Simulation summary

rev-vdW-DF2 predicts that monoclinic ordered In₀.₅Ga₀.₅Te₀.₅S₀.₅ (Pm, #6) has an E_form of -0.42 eV per atom.
optB88-vdW gives monoclinic YRuO₄ (P2₁/c, #14) (remark: doubtful: it includes the strain energy of another functional's geometry) an E_form of -2.40 eV per atom.
r²SCAN predicts that orthorhombic Hf₆CN₅ (Cmmm, #65) has an E_form of -1.80 eV per atom.
r²SCAN predicts that monoclinic Sc₆AsS₅ (C2/m, #12) has an E_form of -2.07 eV per atom.
GGA-PBEsol gives In2Ga2BAs5 (R3m) an E_form of -0.02 eV per atom.
AM05 gives orthorhombic ordered In₂BiSe₀.₇₅S₀.₂₅ (C222, #21) (remark: doubtful: it includes the strain energy of another functional's geometry) an E_form of -0.22 eV per atom.
rev-vdW-DF2 predicts that triclinic AuGaBrI₃ (P1, #1) has an E_form of -0.62 eV per atom.
r²SCAN gives monoclinic ordered GaP₀.₅Sb₀.₅ (Cm, #8) an E_form of -0.32 eV per atom.
r²SCAN gives rhombohedral TiVWCo₉ (R3m, #160) (remark: doubtful: it includes the strain energy of another functional's geometry) an E_form of 0.00 eV per atom.
HSE predicts that monoclinic Mg₆STe₄Se (C2, #5) has an E_form of -1.09 eV per atom.
r²SCAN predicts that tetragonal TiNi₂Si₂ (I4/mmm, #139) has an E_form of -0.65 eV per atom.
HSE predicts that monoclinic SrCa₂Zn₅Ga₄ (C2, #5) has an E_form of -0.32 eV per atom.
optPBE-vdW predicts that tetragonal Rb₂MgCl₂Br₂ (I4/mmm, #139) has an E_form of -2.11 eV per atom.
HSE gives orthorhombic Ta₄TiNb₄ (Fmmm, #69) an E_form of 0.03 eV per atom.
r²SCAN gives tetragonal LaIrGeN (P4/nmm, #129) an E_form of -1.03 eV per atom.
PET-OMat-S (machine-learned potential) predicts that tetragonal Ag₄SnSb (P4/mmm, #123) has an E_form of 0.04 eV per atom.
DFT-LDA predicts that Y6Rh5Cu (Cmmm) (remark: doubtful: it includes the strain energy of another functional's geometry) has an E_form of -0.72 eV per atom.
DFT-LDA gives Na2MnBr2Cl2 (Pmm2) (remark: doubtful: it includes the strain energy of another functional's geometry) an E_form of -1.44 eV per atom.
PET-OMAD-S (machine-learned potential) predicts that monoclinic TiZr₂TaSe₈ (P2/m, #10) (remark: doubtful: it includes the strain energy of another functional's geometry) has an E_form of -1.14 eV per atom.
SevenNet-l3i5 (machine-learned potential) predicts that monoclinic In₂MnHfTiS₆ (C2, #5) has an E_form of -0.97 eV per atom.
SevenNet-0 (machine-learned potential) gives AgPtCu10 (I4/mmm) an E_form of 0.01 eV per atom.
HSE gives tetragonal CdBeHg₂Te₄ (I4̄2m, #121) an E_form of -0.39 eV per atom.
GGA-PBEsol gives orthorhombic Sn₆PbGeSi₄ (C222, #21) (remark: doubtful: it relaxed to a cell whose proportions differ from the given one's by over 8%) an E_form of 0.16 eV per atom.
GGA-PBEsol predicts that tetragonal La₅CS₄ (I4/m, #87) has an E_form of -1.81 eV per atom.